Crystal & Case & Method & Remark & Result \\
\hline
surface reaction CH₂CHCHCHO* + O* ⟶ CH₂CHCHCO* + OH* on the Ru(0001) slab & - & harmonic transition-state theory on optB88-vdW//rev-vdW-DF2 & the same calculation in rev-vdW-DF2 missed its lab check on barriers & base-10 logarithm of the per-site forward rate constant in s⁻¹ at 200 °C and unit coverages -1.6; base-10 logarithm of the per-site forward rate constant in s⁻¹ at 300 °C and unit coverages 1.0; base-10 logarithm of the per-site forward rate constant in s⁻¹ at 400 °C and unit coverages 2.8; base-10 logarithm of the per-site reverse rate constant in s⁻¹ at 300 °C and unit coverages 4.2 \\
*SiClI₃ → *SiI₃ + *Cl on NbSi₂(101̄2) (Si-terminated) & - & harmonic transition-state theory on r²SCAN+rVV10//rev-vdW-DF2 & the same calculation in rev-vdW-DF2 missed its lab check on barriers; the path may rise further; only an estimate, as no saddle converged & base-10 logarithm of the forward reaction rate constant in s⁻¹ at 200 °C 10.7; base-10 logarithm of the forward reaction rate constant in s⁻¹ at 300 °C 11.1; base-10 logarithm of the forward reaction rate constant in s⁻¹ at 400 °C 11.3; base-10 logarithm of the per-site reverse rate constant in s⁻¹ at 300 °C and unit coverages -1.5; log10 of the reactive sticking probability at 300 °C -0.2 \\
the reaction Al(C2H5)Br2* → Al(C2H5)Br* + Br* on Al-terminated Al3Ta(110) & - & harmonic transition-state theory on rev-vdW-DF2 & this method missed its lab check on barriers; no saddle was found on the path & base-10 logarithm of the forward reaction rate constant in s⁻¹ at 200 °C 9.6; base-10 logarithm of the forward reaction rate constant in s⁻¹ at 300 °C 10.4; base-10 logarithm of the forward reaction rate constant in s⁻¹ at 400 °C 10.9; log10 of the reactive sticking probability at 300 °C 0.0 \\
the reaction Ti(CH3)2* → Ti(CH2)(CH3)* + H* on Al-terminated Al3Ti(110) & - & harmonic transition-state theory on RPBE//rev-vdW-DF2 & the barrier may be too low, as DFT didn't follow the whole path & base-10 logarithm of the forward reaction rate constant in s⁻¹ at 200 °C 5.3; base-10 logarithm of the forward reaction rate constant in s⁻¹ at 300 °C 6.6; base-10 logarithm of the forward reaction rate constant in s⁻¹ at 400 °C 7.6; base-10 logarithm of the per-site reverse rate constant in s⁻¹ at 300 °C and unit coverages 9.9 \\
surface reaction CCHCH₂CHC* + O* ⟶ CCHCHCHC* + OH* on the Ir(111) slab & - & harmonic transition-state theory on RPBE//rev-vdW-DF2 & a much lower path may exist & base-10 logarithm of the per-site forward rate constant in s⁻¹ at 200 °C and unit coverages 1.1; base-10 logarithm of the per-site forward rate constant in s⁻¹ at 300 °C and unit coverages 3.2; base-10 logarithm of the per-site forward rate constant in s⁻¹ at 400 °C and unit coverages 4.8; base-10 logarithm of the per-site reverse rate constant in s⁻¹ at 300 °C and unit coverages 4.8 \\
surface reaction CH₂* + O* ⟶ CH* + OH* on the Ni(111) slab & - & harmonic transition-state theory on optB88-vdW//rev-vdW-DF2 & the same calculation in rev-vdW-DF2 missed its lab check on barriers & base-10 logarithm of the per-site forward rate constant in s⁻¹ at 200 °C and unit coverages 1.2; base-10 logarithm of the per-site forward rate constant in s⁻¹ at 300 °C and unit coverages 3.3; base-10 logarithm of the per-site forward rate constant in s⁻¹ at 400 °C and unit coverages 4.8; base-10 logarithm of the per-site reverse rate constant in s⁻¹ at 300 °C and unit coverages 2.0 \\
the reaction Mo(N(CH3)2)4* → Mo(CH3NCH2)(N(CH3)2)3* + H* on Mo(110) precovered with 24.0 B per nm² & 1.75 nm² cell & harmonic transition-state theory on r²SCAN+rVV10//rev-vdW-DF2 & the same calculation in rev-vdW-DF2 missed its lab check on clean surfaces' barriers; the search may have missed a lower arrangement of the layer & base-10 logarithm of the forward reaction rate constant in s⁻¹ at 200 °C 4.5; base-10 logarithm of the forward reaction rate constant in s⁻¹ at 300 °C 6.1; base-10 logarithm of the forward reaction rate constant in s⁻¹ at 400 °C 7.1; base-10 logarithm of the per-site reverse rate constant in s⁻¹ at 300 °C and unit coverages -2.8; log10 of the reactive sticking probability at 300 °C 0.0 \\
dissociation of adsorbed AlH₃ into adsorbed AlH₂ and H on Cu(111) & - & harmonic transition-state theory on RPBE//rev-vdW-DF2 & - & base-10 logarithm of the forward reaction rate constant in s⁻¹ at 200 °C 12.9; base-10 logarithm of the forward reaction rate constant in s⁻¹ at 300 °C 12.9; base-10 logarithm of the forward reaction rate constant in s⁻¹ at 400 °C 12.9; base-10 logarithm of the per-site reverse rate constant in s⁻¹ at 300 °C and unit coverages 12.0; log10 of the reactive sticking probability at 300 °C 0.0 \\
dissociation of TaNF₂* into TaNF* and F* on N-terminated ε-TaN(101̄1) & - & harmonic transition-state theory on r²SCAN+rVV10//rev-vdW-DF2 & the same calculation in rev-vdW-DF2 missed its lab check on barriers & base-10 logarithm of the forward reaction rate constant in s⁻¹ at 200 °C 5.7; base-10 logarithm of the forward reaction rate constant in s⁻¹ at 300 °C 7.0; base-10 logarithm of the forward reaction rate constant in s⁻¹ at 400 °C 7.9; base-10 logarithm of the per-site reverse rate constant in s⁻¹ at 300 °C and unit coverages 5.6 \\
elementary step CH₃CH₂CH₂* → CH₃CHCH₂* + H* at the Al/Rh-terminated (110) surface of RhAl & - & harmonic transition-state theory on RPBE//rev-vdW-DF2 & - & base-10 logarithm of the forward reaction rate constant in s⁻¹ at 200 °C 7.6; base-10 logarithm of the forward reaction rate constant in s⁻¹ at 300 °C 8.5; base-10 logarithm of the forward reaction rate constant in s⁻¹ at 400 °C 9.2; base-10 logarithm of the per-site reverse rate constant in s⁻¹ at 300 °C and unit coverages 4.9 \\
H–I bond scission of HI* to H* + I* over the Si termination of Mo₃Si(110) & - & harmonic transition-state theory on optB88-vdW//rev-vdW-DF2 & the same calculation in rev-vdW-DF2 missed its lab check on barriers & base-10 logarithm of the forward reaction rate constant in s⁻¹ at 200 °C 12.1; base-10 logarithm of the forward reaction rate constant in s⁻¹ at 300 °C 12.2; base-10 logarithm of the forward reaction rate constant in s⁻¹ at 400 °C 12.3; base-10 logarithm of the per-site reverse rate constant in s⁻¹ at 300 °C and unit coverages 4.7; log10 of the reactive sticking probability at 300 °C 0.0 \\
the reaction SiHI* → SiH* + I* on Si-terminated tetragonal WSi2(112) & - & harmonic transition-state theory on r²SCAN+rVV10//rev-vdW-DF2 & the same calculation in rev-vdW-DF2 missed its lab check on barriers; no saddle was found on the path & base-10 logarithm of the forward reaction rate constant in s⁻¹ at 200 °C 11.3; base-10 logarithm of the forward reaction rate constant in s⁻¹ at 300 °C 11.7; base-10 logarithm of the forward reaction rate constant in s⁻¹ at 400 °C 12.0; base-10 logarithm of the per-site reverse rate constant in s⁻¹ at 300 °C and unit coverages 8.5 \\
fragmentation of surface-bound Rh(acac)(CO) into Rh(CO) and acac adsorbates on rhodium (211) & acac: acetylacetonate & harmonic transition-state theory on r²SCAN+rVV10//rev-vdW-DF2 & the same calculation in rev-vdW-DF2 missed its lab check on barriers; the slab's lower magnetic state isn't used & base-10 logarithm of the forward reaction rate constant in s⁻¹ at 200 °C 8.2; base-10 logarithm of the forward reaction rate constant in s⁻¹ at 300 °C 8.9; base-10 logarithm of the forward reaction rate constant in s⁻¹ at 400 °C 9.3; base-10 logarithm of the per-site reverse rate constant in s⁻¹ at 300 °C and unit coverages 7.8 \\
the reaction cyclo[C(CCH2)CCHCHCH]* → cyclo[CCCHCHCH]* + CH2C* on Ru/Si-terminated CsCl-type RuSi(110) & - & harmonic transition-state theory on rev-vdW-DF2 & this method missed its lab check on barriers & base-10 logarithm of the forward reaction rate constant in s⁻¹ at 200 °C -3.7; base-10 logarithm of the forward reaction rate constant in s⁻¹ at 300 °C -0.7; base-10 logarithm of the forward reaction rate constant in s⁻¹ at 400 °C 1.4; base-10 logarithm of the per-site reverse rate constant in s⁻¹ at 300 °C and unit coverages 6.9 \\
reaction NiCp(NO)* → Ni(NO)* + (Cp)* on Si-terminated NiSi2(111) & - & harmonic transition-state theory on rev-vdW-DF2 & this method missed its lab check on barriers & base-10 logarithm of the forward reaction rate constant in s⁻¹ at 200 °C 10.9; base-10 logarithm of the forward reaction rate constant in s⁻¹ at 300 °C 11.3; base-10 logarithm of the forward reaction rate constant in s⁻¹ at 400 °C 11.6; base-10 logarithm of the per-site reverse rate constant in s⁻¹ at 300 °C and unit coverages 9.7; log10 of the reactive sticking probability at 300 °C 0.0 \\
surface reaction Ti(NH₂)Br₂(ads) + H(ads) → Ti(NH₂)Br(ads) + HBr(ads) on N/Ti-terminated TiN(100) & - & harmonic transition-state theory on optB88-vdW//rev-vdW-DF2 & the same calculation in rev-vdW-DF2 missed its lab check on barriers; the saddle is only one stage's, and another may be higher; freeing the products takes more than this barrier; DFT didn't follow the whole path; a reactant or product has no intact minimum & base-10 logarithm of the per-site forward rate constant in s⁻¹ at 200 °C and unit coverages -8.5; base-10 logarithm of the per-site forward rate constant in s⁻¹ at 300 °C and unit coverages -4.8; base-10 logarithm of the per-site forward rate constant in s⁻¹ at 400 °C and unit coverages -2.1 \\